Relaxed structures from a DFT study of SiH3Cl adsorbed on Si-terminated tetragonal WSi2(112) precovered with 4.0 N(CH3)2 per nm²

They can include metastable forms and reference structures, such as a clean host or a free molecule. Learned potentials proposed many of the starting structures, and made any amorphous part.

A slab (C10ClH33N5Si61W24), relaxed in rev-vdW-DF2 with the first 48 atoms held:
134
Lattice="12.8777 0 0 -3.2607 9.6582 0 0 0 27.5" pbc="T T F"
Si 3.079 3.092 6
Si 9.518 3.092 6
Si -0.154 6.311 6
Si 6.285 6.311 6
Si 3.051 9.531 6
Si 9.49 9.531 6
Si 5.51 2.3 6.67
Si 11.949 2.3 6.67
Si 2.276 5.519 6.67
Si 8.715 5.519 6.67
Si -0.957 8.739 6.67
Si 5.482 8.739 6.67
W 1.479 1.485 7.322
W 7.918 1.485 7.322
W 4.685 4.705 7.322
W 11.124 4.705 7.322
W 1.451 7.924 7.322
W 7.89 7.924 7.322
Si 3.887 0.671 7.973
Si 10.326 0.671 7.973
Si 0.654 3.89 7.973
Si 7.093 3.89 7.973
Si 3.86 7.109 7.973
Si 10.299 7.109 7.973
Si 3.085 3.098 8.643
Si 9.524 3.098 8.643
Si -0.148 6.317 8.643
Si 6.29 6.317 8.643
Si 3.057 9.537 8.643
Si 9.496 9.537 8.643
W 5.493 2.283 9.294
W 11.932 2.283 9.294
W 2.26 5.503 9.294
W 8.699 5.503 9.294
W -0.973 8.722 9.294
W 5.465 8.722 9.294
Si 1.462 1.468 9.946
Si 7.901 1.468 9.946
Si 4.668 4.688 9.946
Si 11.107 4.688 9.946
Si 1.435 7.907 9.946
Si 7.874 7.907 9.946
Si 3.893 0.676 10.616
Si 10.332 0.676 10.616
Si 0.66 3.896 10.616
Si 7.099 3.896 10.616
Si 3.866 7.115 10.616
Si 10.304 7.115 10.616
W 3.084 3.095 11.257
W 9.513 3.1 11.259
W -0.154 6.316 11.265
W 6.293 6.309 11.267
W 3.055 9.539 11.258
W 9.5 9.533 11.256
Si 5.512 2.304 11.865
Si 11.941 2.311 11.892
Si 2.272 5.525 11.878
Si 8.72 5.518 11.886
Si -0.963 8.735 11.884
Si 5.476 8.748 11.887
Si 1.474 1.458 12.768
Si 7.912 1.454 12.771
Si 4.666 4.682 12.759
Si 11.1 4.665 12.812
Si 1.425 7.89 12.796
Si 7.871 7.892 12.761
W 10.351 0.683 13.13
W 3.876 7.121 13.136
W 3.909 0.695 13.151
W 0.682 3.914 13.153
W 7.126 3.925 13.18
W 10.313 7.126 13.174
Si 9.465 9.458 13.849
Si 9.525 3.014 13.874
Si 3.061 3.069 13.856
Si -0.18 6.246 13.877
Si 6.245 6.266 13.872
Si 3.056 9.45 13.869
Si 5.623 2.244 14.317
Si -0.605 2.139 14.513
Si 2.402 5.517 14.49
Si 8.846 5.495 14.535
Si 5.756 8.629 14.51
Si -0.752 8.666 14.52
H 8.295 1.131 16.098
H 2.885 1.278 16.055
N 2.299 5.641 16.225
N 5.668 8.784 16.248
N -0.682 2.071 16.264
H 7.555 3.655 16.326
H 5.106 4.73 16.338
N 8.693 5.421 16.267
H 3.543 7.333 16.314
N -0.683 8.868 16.253
H 11.428 4.033 16.357
H 0.021 0.099 16.543
H 1.179 3.882 16.537
H 9.704 7.23 16.535
H 6.387 6.861 16.702
C 8.346 0.318 16.839
C 2.926 0.498 16.824
H -0.974 6.87 16.822
C 2.672 6.915 16.834
H 1.861 7.665 16.766
C 11.426 3.101 16.942
H 11.173 0.323 16.959
C 12.172 0.802 16.979
C 8.013 4.383 17.01
C 1.334 4.87 16.994
H 0.352 5.371 17.044
H 10.371 2.788 17.074
H 3.348 3.137 17.069
C 9.299 6.406 17.136
H 7.318 0.127 17.214
C 6.012 7.76 17.215
H 3.948 0.491 17.256
Si 4.678 3.723 17.337
C -0.797 7.852 17.276
H 5.685 2.633 17.493
H 2.217 0.769 17.63
H 8.954 0.672 17.694
H 8.712 3.847 17.681
H 7.227 4.82 17.654
H 10.111 5.959 17.741
H 8.555 6.818 17.842
H 5.152 7.47 17.843
H -1.031 3.311 17.944
H 2.923 6.763 17.897
H 0.129 7.795 17.878
H 6.807 8.123 17.895
H 12.46 0.968 18.034
H 1.695 4.73 18.028
H -1.625 8.078 17.975
Cl 4.558 4.669 19.201

A slab (C10ClH33N5Si61W24), relaxed in rev-vdW-DF2 with the first 48 atoms held:
134
Lattice="12.8777 0 0 -3.2607 9.6582 0 0 0 27.5" pbc="T T F"
Si 3.079 3.092 6
Si 9.518 3.092 6
Si -0.154 6.311 6
Si 6.285 6.311 6
Si 3.051 9.531 6
Si 9.49 9.531 6
Si 5.51 2.3 6.67
Si 11.949 2.3 6.67
Si 2.276 5.519 6.67
Si 8.715 5.519 6.67
Si -0.957 8.739 6.67
Si 5.482 8.739 6.67
W 1.479 1.485 7.322
W 7.918 1.485 7.322
W 4.685 4.705 7.322
W 11.124 4.705 7.322
W 1.451 7.924 7.322
W 7.89 7.924 7.322
Si 3.887 0.671 7.973
Si 10.326 0.671 7.973
Si 0.654 3.89 7.973
Si 7.093 3.89 7.973
Si 3.86 7.109 7.973
Si 10.299 7.109 7.973
Si 3.085 3.098 8.643
Si 9.524 3.098 8.643
Si -0.148 6.317 8.643
Si 6.29 6.317 8.643
Si 3.057 9.537 8.643
Si 9.496 9.537 8.643
W 5.493 2.283 9.294
W 11.932 2.283 9.294
W 2.26 5.503 9.294
W 8.699 5.503 9.294
W -0.973 8.722 9.294
W 5.465 8.722 9.294
Si 1.462 1.468 9.946
Si 7.901 1.468 9.946
Si 4.668 4.688 9.946
Si 11.107 4.688 9.946
Si 1.435 7.907 9.946
Si 7.874 7.907 9.946
Si 3.893 0.676 10.616
Si 10.332 0.676 10.616
Si 0.66 3.896 10.616
Si 7.099 3.896 10.616
Si 3.866 7.115 10.616
Si 10.304 7.115 10.616
W 3.05 9.536 11.246
W 3.085 3.094 11.256
W 9.517 3.1 11.272
W -0.149 6.316 11.261
W 6.288 6.31 11.256
W 9.496 9.536 11.265
Si 5.514 2.302 11.868
Si 11.943 2.304 11.891
Si 2.284 5.511 11.879
Si 8.707 5.529 11.886
Si -0.965 8.739 11.879
Si 5.492 8.741 11.877
Si 1.461 1.459 12.77
Si 7.895 1.463 12.779
Si 4.647 4.687 12.782
Si 11.111 4.678 12.787
Si 1.427 7.899 12.758
Si 7.858 7.889 12.826
W 10.336 0.683 13.15
W 0.681 3.909 13.147
W 3.882 7.145 13.137
W 3.908 0.688 13.164
W 7.114 3.918 13.169
W 10.331 7.132 13.164
Si 3.01 9.498 13.833
Si 9.524 3.049 13.878
Si 3.017 3.064 13.874
Si -0.167 6.253 13.862
Si 6.237 6.282 13.866
Si 9.457 9.484 13.864
Si 5.517 2.36 14.332
Si -0.725 2.211 14.531
Si 8.864 5.505 14.513
Si 2.306 5.663 14.489
Si -0.8 8.689 14.512
Si 5.44 8.881 14.514
N 2.455 5.466 16.224
H 4.522 5.902 16.225
N -0.698 8.611 16.245
N 5.249 9.017 16.237
N 12.113 2.214 16.284
N 8.628 5.554 16.251
H 8.836 7.656 16.296
H 10.235 0.548 16.399
H 3.702 0.714 16.373
H 11.021 4.024 16.383
H -1.765 6.8 16.441
H 3.4 7.999 16.373
H 0.46 0.509 16.508
H 8.171 3.506 16.496
H 0.474 4.843 16.524
H 4.113 4.24 16.728
C 3.787 5.304 16.783
H 7.246 7.059 16.845
H 1.695 3.616 16.95
C 7.94 4.481 16.947
H 6.837 4.613 16.91
C 8.337 6.85 16.854
C 9.401 0.193 17.02
C 11.361 3.203 17.034
C 1.468 4.704 16.965
C 4.066 8.624 16.982
C 0.098 9.55 17.016
C -0.083 1.246 17.12
C -1.199 7.514 17.056
H 3.502 9.519 17.312
H 8.861 1.077 17.418
H 5.607 2.228 17.429
H 10.464 2.757 17.508
H -0.36 6.978 17.541
H 0.986 9.052 17.455
H 2.765 0.315 17.848
H 12.088 0.7 17.777
H 0.658 1.744 17.777
H -0.902 3.64 17.843
H 3.803 5.617 17.842
H 8.684 6.876 17.903
H -1.864 7.889 17.857
H 4.344 8.058 17.891
H 6.545 9.295 17.889
H 8.246 4.461 18.01
H 1.442 5.036 18.02
Si 5.169 2.543 18.819
H 3.686 2.532 18.925
H 5.716 3.852 19.263
Cl 5.918 1.071 20.075

A slab (C10ClH33N5Si61W24), relaxed in rev-vdW-DF2 with the first 48 atoms held:
134
Lattice="12.8777 0 0 -3.2607 9.6582 0 0 0 27.5" pbc="T T F"
Si 3.079 3.092 6
Si 9.518 3.092 6
Si -0.154 6.311 6
Si 6.285 6.311 6
Si 3.051 9.531 6
Si 9.49 9.531 6
Si 5.51 2.3 6.67
Si 11.949 2.3 6.67
Si 2.276 5.519 6.67
Si 8.715 5.519 6.67
Si -0.957 8.739 6.67
Si 5.482 8.739 6.67
W 1.479 1.485 7.322
W 7.918 1.485 7.322
W 4.685 4.705 7.322
W 11.124 4.705 7.322
W 1.451 7.924 7.322
W 7.89 7.924 7.322
Si 3.887 0.671 7.973
Si 10.326 0.671 7.973
Si 0.654 3.89 7.973
Si 7.093 3.89 7.973
Si 3.86 7.109 7.973
Si 10.299 7.109 7.973
Si 3.085 3.098 8.643
Si 9.524 3.098 8.643
Si -0.148 6.317 8.643
Si 6.29 6.317 8.643
Si 3.057 9.537 8.643
Si 9.496 9.537 8.643
W 5.493 2.283 9.294
W 11.932 2.283 9.294
W 2.26 5.503 9.294
W 8.699 5.503 9.294
W -0.973 8.722 9.294
W 5.465 8.722 9.294
Si 1.462 1.468 9.946
Si 7.901 1.468 9.946
Si 4.668 4.688 9.946
Si 11.107 4.688 9.946
Si 1.435 7.907 9.946
Si 7.874 7.907 9.946
Si 3.893 0.676 10.616
Si 10.332 0.676 10.616
Si 0.66 3.896 10.616
Si 7.099 3.896 10.616
Si 3.866 7.115 10.616
Si 10.304 7.115 10.616
W 3.05 9.537 11.245
W 3.085 3.095 11.256
W 9.517 3.1 11.272
W -0.149 6.316 11.261
W 6.289 6.31 11.256
W 9.496 9.536 11.265
Si 5.513 2.302 11.868
Si 11.943 2.304 11.891
Si 2.284 5.511 11.879
Si 8.708 5.529 11.886
Si -0.965 8.739 11.879
Si 5.493 8.741 11.877
Si 1.461 1.46 12.77
Si 7.895 1.463 12.778
Si 4.647 4.687 12.781
Si 11.11 4.678 12.789
Si 1.427 7.899 12.758
Si 7.858 7.889 12.826
W 0.681 3.91 13.147
W 3.881 7.145 13.136
W 3.907 0.688 13.164
W 10.336 0.683 13.15
W 7.114 3.918 13.17
W 10.33 7.132 13.163
Si 3.009 9.499 13.831
Si 9.523 3.05 13.879
Si 3.018 3.064 13.874
Si -0.167 6.254 13.862
Si 6.236 6.284 13.866
Si 9.458 9.485 13.864
Si 5.516 2.361 14.332
Si -0.726 2.212 14.531
Si 8.862 5.508 14.513
Si 2.309 5.663 14.489
Si -0.799 8.687 14.512
Si 5.433 8.886 14.514
N 2.461 5.468 16.224
H 4.515 5.965 16.234
N -0.696 8.611 16.246
N 5.241 9.023 16.238
N 12.11 2.218 16.283
N 8.629 5.562 16.251
H 8.867 7.661 16.295
H 10.244 0.528 16.402
H 3.675 0.732 16.373
H 11.025 4.032 16.373
H -1.736 6.784 16.444
H 3.373 8.037 16.372
H 0.446 0.507 16.516
H 8.147 3.52 16.497
H 0.496 4.798 16.52
H 4.154 4.29 16.73
C 3.795 5.344 16.787
H 1.744 3.598 16.942
H 6.831 4.645 16.923
C 8.358 6.862 16.855
H 7.27 7.085 16.852
C 9.399 0.194 17.02
C 11.358 3.212 17.027
C 7.931 4.498 16.952
C 1.492 4.68 16.961
C 4.042 8.665 16.977
C 0.088 9.56 17.015
C -0.09 1.252 17.124
C -1.171 7.502 17.055
H 3.489 9.574 17.283
H 8.872 1.091 17.404
H 5.594 2.242 17.425
H 0.986 9.077 17.45
H 10.456 2.771 17.498
H -0.319 6.973 17.526
H 12.08 0.715 17.787
H 0.656 1.75 17.776
H -0.908 3.648 17.839
H 3.798 5.655 17.847
H 2.751 0.313 17.852
H 8.71 6.883 17.903
H -1.83 7.862 17.868
H 4.3 8.112 17.9
H 6.527 9.299 17.897
H 8.245 4.472 18.012
H 1.457 5.007 18.017
Si 5.143 2.549 18.814
H 3.659 2.593 18.892
H 5.73 3.829 19.29
Cl 5.811 1.029 20.057

A slab (C10ClH33N5Si61W24), relaxed in rev-vdW-DF2 with the first 48 atoms held:
134
Lattice="12.8777 0 0 -3.2607 9.6582 0 0 0 27.5" pbc="T T F"
Si 3.079 3.092 6
Si 9.518 3.092 6
Si -0.154 6.311 6
Si 6.285 6.311 6
Si 3.051 9.531 6
Si 9.49 9.531 6
Si 5.51 2.3 6.67
Si 11.949 2.3 6.67
Si 2.276 5.519 6.67
Si 8.715 5.519 6.67
Si -0.957 8.739 6.67
Si 5.482 8.739 6.67
W 1.479 1.485 7.322
W 7.918 1.485 7.322
W 4.685 4.705 7.322
W 11.124 4.705 7.322
W 1.451 7.924 7.322
W 7.89 7.924 7.322
Si 3.887 0.671 7.973
Si 10.326 0.671 7.973
Si 0.654 3.89 7.973
Si 7.093 3.89 7.973
Si 3.86 7.109 7.973
Si 10.299 7.109 7.973
Si 3.085 3.098 8.643
Si 9.524 3.098 8.643
Si -0.148 6.317 8.643
Si 6.29 6.317 8.643
Si 3.057 9.537 8.643
Si 9.496 9.537 8.643
W 5.493 2.283 9.294
W 11.932 2.283 9.294
W 2.26 5.503 9.294
W 8.699 5.503 9.294
W -0.973 8.722 9.294
W 5.465 8.722 9.294
Si 1.462 1.468 9.946
Si 7.901 1.468 9.946
Si 4.668 4.688 9.946
Si 11.107 4.688 9.946
Si 1.435 7.907 9.946
Si 7.874 7.907 9.946
Si 3.893 0.676 10.616
Si 10.332 0.676 10.616
Si 0.66 3.896 10.616
Si 7.099 3.896 10.616
Si 3.866 7.115 10.616
Si 10.304 7.115 10.616
W 3.086 3.093 11.262
W 9.519 3.095 11.258
W -0.156 6.323 11.266
W 6.295 6.313 11.25
W 3.053 9.537 11.259
W 9.494 9.531 11.261
Si 5.512 2.295 11.882
Si 11.95 2.306 11.882
Si 2.274 5.524 11.886
Si 8.719 5.518 11.871
Si -0.966 8.747 11.892
Si 5.47 8.748 11.892
Si 7.881 7.907 12.737
Si 1.459 1.447 12.805
Si 7.893 1.444 12.805
Si 4.662 4.669 12.767
Si 11.11 4.668 12.776
Si 1.445 7.901 12.767
W 10.354 0.693 13.148
W 0.673 3.908 13.144
W 3.882 7.119 13.132
W 3.918 0.696 13.165
W 7.117 3.913 13.167
W 10.317 7.135 13.169
Si 6.254 6.255 13.83
Si 3.052 3.037 13.864
Si 9.505 3.01 13.868
Si -0.141 6.258 13.863
Si 3.045 9.439 13.882
Si 9.469 9.484 13.876
Si 8.857 5.453 14.334
Si -0.769 2.282 14.504
Si 5.654 2.26 14.517
Si 2.534 5.411 14.517
Si -0.717 8.646 14.517
Si 5.807 8.581 14.507
N 11.948 2.396 16.231
H 2.159 1.095 16.299
N 5.708 2.263 16.256
H 7.024 3.902 16.334
H 0.097 4.231 16.33
N 2.495 5.461 16.264
H 1.938 7.497 16.26
N 5.744 8.468 16.26
N -0.956 8.646 16.257
H 8.231 0.764 16.407
H 4.493 0.557 16.496
H 10.841 0.613 16.463
H -1.072 6.552 16.505
H 2.981 3.437 16.573
H 4.829 6.556 16.629
H 6.615 6.579 16.642
H 10.287 7.413 16.846
H 0.703 0.247 16.871
C 1.812 0.218 16.864
C -0.593 3.622 16.932
C 5.717 7.159 16.905
C -1.485 7.476 16.934
C 4.931 9.462 16.944
C 11.069 1.542 17.004
C 6.502 3.214 17.013
C 2.098 6.669 16.968
H 3.868 9.155 17
C 4.983 1.333 17.101
H 11.376 4.223 17.145
C 2.819 4.361 17.149
H 10.112 2.056 17.23
H 1.156 6.507 17.526
H 7.258 2.695 17.635
H 4.211 1.852 17.7
H 5.869 3.813 17.697
H 3.746 4.569 17.72
H 2.868 6.982 17.698
H 5.669 0.839 17.815
H 2.165 0.304 17.909
H -0.115 3.39 17.902
H 2.011 4.178 17.882
H 11.542 1.28 17.971
H 5.712 7.292 18.002
H -1.218 7.507 18.007
H 5.298 9.624 17.976
H 8.263 8.221 18.155
Cl 8.821 5.401 18.645
Si 8.527 7.341 19.322
H 9.756 7.767 20.043
H 7.365 7.327 20.25

A slab (C10ClH33N5Si61W24), relaxed in rev-vdW-DF2 with the first 48 atoms held:
134
Lattice="12.8777 0 0 -3.2607 9.6582 0 0 0 27.5" pbc="T T F"
Si 3.079 3.092 6
Si 9.518 3.092 6
Si -0.154 6.311 6
Si 6.285 6.311 6
Si 3.051 9.531 6
Si 9.49 9.531 6
Si 5.51 2.3 6.67
Si 11.949 2.3 6.67
Si 2.276 5.519 6.67
Si 8.715 5.519 6.67
Si -0.957 8.739 6.67
Si 5.482 8.739 6.67
W 1.479 1.485 7.322
W 7.918 1.485 7.322
W 4.685 4.705 7.322
W 11.124 4.705 7.322
W 1.451 7.924 7.322
W 7.89 7.924 7.322
Si 3.887 0.671 7.973
Si 10.326 0.671 7.973
Si 0.654 3.89 7.973
Si 7.093 3.89 7.973
Si 3.86 7.109 7.973
Si 10.299 7.109 7.973
Si 3.085 3.098 8.643
Si 9.524 3.098 8.643
Si -0.148 6.317 8.643
Si 6.29 6.317 8.643
Si 3.057 9.537 8.643
Si 9.496 9.537 8.643
W 5.493 2.283 9.294
W 11.932 2.283 9.294
W 2.26 5.503 9.294
W 8.699 5.503 9.294
W -0.973 8.722 9.294
W 5.465 8.722 9.294
Si 1.462 1.468 9.946
Si 7.901 1.468 9.946
Si 4.668 4.688 9.946
Si 11.107 4.688 9.946
Si 1.435 7.907 9.946
Si 7.874 7.907 9.946
Si 3.893 0.676 10.616
Si 10.332 0.676 10.616
Si 0.66 3.896 10.616
Si 7.099 3.896 10.616
Si 3.866 7.115 10.616
Si 10.304 7.115 10.616
W 3.086 3.093 11.263
W 9.519 3.095 11.258
W -0.156 6.323 11.267
W 6.295 6.314 11.25
W 3.053 9.537 11.259
W 9.494 9.531 11.261
Si 5.512 2.296 11.883
Si 11.95 2.306 11.882
Si 2.274 5.524 11.886
Si 8.719 5.518 11.871
Si -0.965 8.748 11.892
Si 5.47 8.748 11.893
Si 7.881 7.907 12.736
Si 1.458 1.447 12.805
Si 7.893 1.444 12.805
Si 4.662 4.669 12.767
Si 11.11 4.669 12.776
Si 1.444 7.901 12.769
W 10.354 0.694 13.148
W 0.673 3.908 13.144
W 3.882 7.119 13.132
W 3.917 0.696 13.166
W 7.117 3.913 13.167
W 10.317 7.135 13.169
Si 6.253 6.255 13.831
Si 3.051 3.038 13.864
Si 9.505 3.011 13.868
Si -0.142 6.26 13.864
Si 3.045 9.439 13.883
Si 9.468 9.485 13.877
Si 8.856 5.454 14.334
Si -0.772 2.285 14.505
Si 5.655 2.259 14.517
Si 2.532 5.412 14.517
Si 5.808 8.582 14.507
Si -0.723 8.652 14.517
N 11.944 2.402 16.231
H 2.182 1.109 16.295
N 5.711 2.266 16.256
H 7.017 3.914 16.328
H 0.091 4.238 16.328
N 2.495 5.463 16.264
H 1.908 7.491 16.257
N 5.741 8.47 16.26
N -0.966 8.658 16.256
H 8.229 0.767 16.404
H 4.507 0.553 16.504
H 10.839 0.618 16.466
H -1.12 6.566 16.503
H 3.037 3.455 16.572
H 4.806 6.569 16.634
H 6.593 6.571 16.639
H 10.257 7.456 16.849
C 1.822 0.238 16.862
H 0.714 0.284 16.87
C -0.601 3.631 16.93
C 5.702 7.162 16.906
C -1.514 7.497 16.934
C 4.926 9.465 16.941
C 11.065 1.548 17.005
C 6.5 3.224 17.01
C 2.072 6.664 16.965
H 3.863 9.158 16.991
C 4.993 1.335 17.106
H 11.368 4.232 17.137
C 2.83 4.368 17.15
H 10.107 2.061 17.229
H 1.126 6.489 17.513
H 7.261 2.711 17.632
H 4.218 1.852 17.704
H 5.864 3.82 17.693
H 3.735 4.602 17.746
H 2.83 6.987 17.704
H 5.683 0.848 17.821
H 2.177 0.32 17.906
H -0.125 3.402 17.902
H 2.01 4.154 17.861
H 11.538 1.289 17.973
H 5.705 7.294 18.003
H -1.245 7.524 18.006
H 5.287 9.626 17.974
H 8.234 8.236 18.176
Cl 8.812 5.417 18.646
Si 8.508 7.35 19.336
H 9.737 7.78 20.056
H 7.349 7.323 20.268

A slab (C10ClH33N5Si61W24), relaxed in rev-vdW-DF2 with the first 48 atoms held:
134
Lattice="12.8777 0 0 -3.2607 9.6582 0 0 0 27.5" pbc="T T F"
Si 3.079 3.092 6
Si 9.518 3.092 6
Si -0.154 6.311 6
Si 6.285 6.311 6
Si 3.051 9.531 6
Si 9.49 9.531 6
Si 5.51 2.3 6.67
Si 11.949 2.3 6.67
Si 2.276 5.519 6.67
Si 8.715 5.519 6.67
Si -0.957 8.739 6.67
Si 5.482 8.739 6.67
W 1.479 1.485 7.322
W 7.918 1.485 7.322
W 4.685 4.705 7.322
W 11.124 4.705 7.322
W 1.451 7.924 7.322
W 7.89 7.924 7.322
Si 3.887 0.671 7.973
Si 10.326 0.671 7.973
Si 0.654 3.89 7.973
Si 7.093 3.89 7.973
Si 3.86 7.109 7.973
Si 10.299 7.109 7.973
Si 3.085 3.098 8.643
Si 9.524 3.098 8.643
Si -0.148 6.317 8.643
Si 6.29 6.317 8.643
Si 3.057 9.537 8.643
Si 9.496 9.537 8.643
W 5.493 2.283 9.294
W 11.932 2.283 9.294
W 2.26 5.503 9.294
W 8.699 5.503 9.294
W -0.973 8.722 9.294
W 5.465 8.722 9.294
Si 1.462 1.468 9.946
Si 7.901 1.468 9.946
Si 4.668 4.688 9.946
Si 11.107 4.688 9.946
Si 1.435 7.907 9.946
Si 7.874 7.907 9.946
Si 3.893 0.676 10.616
Si 10.332 0.676 10.616
Si 0.66 3.896 10.616
Si 7.099 3.896 10.616
Si 3.866 7.115 10.616
Si 10.304 7.115 10.616
W 9.489 9.537 11.246
W 3.078 3.1 11.272
W 9.524 3.094 11.255
W -0.15 6.31 11.256
W 6.29 6.316 11.261
W 3.057 9.536 11.265
Si 5.504 2.304 11.891
Si 11.952 2.302 11.868
Si 2.269 5.529 11.886
Si 8.722 5.511 11.879
Si -0.947 8.741 11.877
Si 5.474 8.739 11.879
Si 1.456 1.463 12.779
Si 7.9 1.459 12.769
Si 4.672 4.678 12.788
Si 11.086 4.687 12.782
Si 1.42 7.889 12.826
Si 7.866 7.899 12.758
W 7.119 3.909 13.147
W 10.32 7.145 13.137
W 3.896 0.683 13.15
W 10.346 0.688 13.164
W 0.675 3.918 13.17
W 3.892 7.133 13.163
Si 9.448 9.498 13.833
Si 3.084 3.049 13.879
Si 9.457 3.063 13.874
Si -0.202 6.283 13.866
Si 6.272 6.254 13.862
Si 3.019 9.485 13.864
Si 11.958 2.358 14.332
Si 5.713 2.211 14.531
Si 2.425 5.508 14.513
Si 8.746 5.661 14.489
Si 5.639 8.688 14.511
Si -1 8.88 14.514
N 8.895 5.463 16.224
H -1.919 5.915 16.229
N 5.741 8.617 16.245
N -1.194 9.017 16.237
N 5.668 2.215 16.284
N 2.191 5.561 16.251
H 2.425 7.66 16.295
H 3.789 0.552 16.401
H 10.11 0.74 16.369
H 4.584 4.029 16.377
H 4.7 6.792 16.447
H 9.835 7.997 16.37
H 6.883 0.503 16.515
H 1.71 3.519 16.496
H 6.919 4.823 16.519
H 10.562 4.249 16.727
C 10.227 5.311 16.784
H 0.828 7.083 16.848
H 8.149 3.604 16.943
C 1.492 4.497 16.949
H 0.391 4.642 16.916
C 1.917 6.861 16.855
C 2.951 0.201 17.019
C 4.917 3.208 17.029
C 7.913 4.69 16.961
C -2.381 8.629 16.978
C 6.524 9.568 17.013
C 6.344 1.245 17.123
C 5.262 7.512 17.058
H -2.948 9.526 17.298
H 2.408 1.088 17.407
H 12.05 2.24 17.419
H 7.424 9.087 17.447
H 4.016 2.766 17.5
H 6.111 6.985 17.535
H 9.187 0.322 17.848
H 5.634 0.706 17.782
H 7.087 1.742 17.78
H 5.53 3.642 17.841
H 10.24 5.622 17.844
H 2.267 6.882 17.903
H 4.599 7.877 17.866
H -2.108 8.071 17.893
H 0.091 9.311 17.894
H 1.802 4.472 18.011
H 7.882 5.019 18.017
Si 11.614 2.551 18.811
H 10.131 2.544 18.918
H -0.713 3.857 19.26
Cl 12.36 1.073 20.061
